DFT results

According to r2SCAN, Li7O2Cl3 (I4/mmm) (at a pressure of 3 GPa) (remark: without LO-TO splitting) has a highest Γ-point phonon frequency of 643 cm⁻¹.
At the PBEsol level, magnesium cadmium mercury selenide (Mg2CdHgSe4) (I-42m) shows a hole effective mass (harmonic mean over directions) of 0.261 mₑ, a GH of 14.67 GPa, an isotropic Young's modulus in the Voigt–Reuss–Hill (VRH) scheme of 40.02 GPa, an elastic tensor component C11 of 61.77 GPa, an elastic tensor component C12 of 44.48 GPa and an elastic tensor component C13 of 43.26 GPa.
According to HSE06, lithium iron fluoride (LiFeF4) (Cmmm) (+1.6% strain along [100], no Poisson relaxation) has a Γ-point frequency of the computational cell's topmost phonon branch of 536.9 cm⁻¹, a max. atomic spin moment ms of 4.231 μ_B, a ΔE vs. the undeformed cell of 1.475 meV per atom and a uniaxial normal stress (compression negative) of 2.599 GPa.
According to LDA, the Nb-Rh-Ga compound NbRh3Ga2 (P4/mmm) has a DOS within ~0.2 eV of EF of 0.347 states/eV per atom.
At the HSE06 level, RbCdYBr5Cl (P1) shows a mean atomic volume of 37.9 Å^3/atom.
According to HISS, Au2HgSiTe4 (I-42m) has a calculated electronic band gap of 0.33 eV.
According to r2SCAN, zinc cadmium gallium oxide (ZnCdGa4O8) (C2/m) (sheared by +3.6% between the [001] and [010] axes) has a ΔE vs. the undeformed cell of 2.379 meV per atom and a stress in shear of 1.956 GPa.
At the SOGGA11 level, potassium lithium vanadium oxide (KLi2VO4) (I-42m) (remark: doubtful: it relaxed to a cell whose proportions differ from the given one's by over 8%) shows a formation enthalpy of -1.95 eV per atom.
According to PET-OMAD-S (machine-learned potential), YZrAs2 (R-3m) has a bulk elastic modulus of 108 GPa.
According to HSE06, strontium gold silicide (SrAu2Si2) (I4/mmm) has a formation enthalpy of -0.48 eV per atom.
According to r2SCAN, Sc3ZrAs2 (P-4m2) has a ρ0 × λ (∥ c) of 43.96 10⁻¹⁶ Ω m².
At the GAM level, K2Sb2SSe3 (P1) shows a mean atomic volume of 35.6 Å^3/atom.